DFT results

At the DFT-r2SCAN level, the niobium vanadium boride NbV$_{2}$B$_{6}$ (P6/mmm) shows a reflectance at 450 nm of 43 %, a reflectance at 550 nm of 57 %, a reflectance at 633 nm of 61 % and a reflectance at 650 nm of 62 %.